Calculated properties

According to r2SCAN, P_i in AlRh (Pm-3m) (lowest-energy site, P coordinated by 2 Al and 4 Rh) has a P vibrational energy ħω (lowest of three modes, frozen host lattice) of 43 meV, a ħω_2 of P in the frozen host (ω_1 ≤ ω_2 ≤ ω_3) of 58 meV and a highest of the three localised-mode energies of phosphorus (frozen host) of 62 meV.
According to rev-vdW-DF2, the band of the Si-O stretch of OH bonded to Hf and Si (one mode per cell) at the reacting site before the step O-H* + (O)2HfCl2* → (O)3HfCl* + HCl (earlier: HfCl4 binds at O-H and loses Cl as HCl, then the grafted group loses Cl as HCl to another O-H) on OH-terminated amorphous SiO2 (4.1 OH nm⁻²) (1.5 nm² surface cell) (remark: not checked against measurements; one small patch, and a learned potential made the glass) has an infrared intensity per cell for polarization perpendicular to the surface of 39 km/mol.
According to G0W0@ωB97X-D3(BJ)//ωB97X-D3(BJ), gaseous ScCl (name: scandium monochloride) (remark: not checked against measurements; a ground state's spin is unsure; spin-contaminated) has an ionisation energy of occupied level 1, counted from the highest, degenerate levels grouped of 6.6 eV, an ionisation energy of occupied level 2, counted from the highest, degenerate levels grouped of 11.3 eV, an ionisation energy of occupied level 3, counted from the highest, degenerate levels grouped of 12.1 eV, an ionisation energy of occupied level 4, counted from the highest, degenerate levels grouped of 23.6 eV and an ionisation energy of occupied level 5, counted from the highest, degenerate levels grouped of 39.2 eV.
According to HSE06, interstitial N near the interface of amorphous HfO2 on amorphous In3GaZn2O8 (0.6 Å into the amorphous In3GaZn2O8 from interface 2, bonded to 2 O at charge +3, bonded to 2 Hf + 1 In + 1 O at charge -1) (remark: one site in one model; the glass itself may hold the carrier; includes a wider rearrangement of the stack; not converged with the cell's size; this method missed its lab check; includes rebonding) has a vertical transition level relative to the a-In3GaZn2O8 valence band maximum, q = 0 → +1 of 0.47 eV, an E(q = +1, geometry of q = 0) − E(q = +1, relaxed geometry) of 1.59 eV and a ΔQ between the relaxed geometries of charge states +1 and 0 of 28.9 amu^½ Å.
According to r²SCAN+rVV10, an m-HfO2 (111) slab in vacuum (P21/c, 6 cation layers) (bare surfaces, 1 Si at Hf sites per 49 Å² cell, dopants in the cation layer just below the surface) (remark: not checked against measurements; the k-mesh can miss a band edge) has an ionization energy (IE) on the side nearer the dopant atoms of 6.93 eV, an E_vac − E_VBM at the far surface of 6.96 eV, a depth of the conduction band minimum below the vacuum level of the face near the dopants of 2.55 eV, an electron affinity (EA) at the face farther from the dopants of 2.57 eV and a calculated E_gap (counting any surface states) of 4.38 eV.
At the PBEsol on r²SCAN geometries level, vacancy-assisted antimony migration in AlOs (Pm-3m) (occupying the Os lattice site, associated with a missing Os atom) (remark: not checked against measurements) shows a vacancy–solute binding energy, positive for attraction of 0.28 eV.
According to LAK on r²SCAN geometries, InGaZnO4 (R3m) doped with silicon to 4.9×10²⁰ atoms/cm³ (4% of the zinc sites) (crystal with separate Ga and Zn layers, neutral dopants in a periodic supercell, undoped r2SCAN lattice parameters, C_s site symmetry, without SOC) (remark: the same calculation in HSE06 missed its lab check) has a calculated bandgap shift of the undoped host with the same number of added electrons and a uniform compensating background of 0.012 eV, an absorption-edge blueshift for the pristine host with as many added electrons and a uniform compensating background of 1.133 eV, an optical effective mass of the undoped host with the same number of electrons added in a jellium background of 0.415 mₑ and an unscreened plasma energy ħω_p of the undoped host at the same electron density in jellium of 1.81 eV.
According to r2SCAN, Cl on an interfacial Si site (coherent interface, C54 TiSi2(001) / O-terminated α-quartz SiO2(0001)) (substituting for Si on the interface plane, one solute atom per 0.59 nm², matched at 1:1 surface cells, rotated by 0.1°, SiO2 strained by -2.9% and -3.4%, with a the shortest axis and c the longest) (remark: not checked against measurements; an idealized interface, with no sites tried inside the SiO2; the solute relaxes over 1 Å off that site) has an energy change on moving the solute from a substitutional site in bulk TiSi2 to the segregation site of -1.39 eV.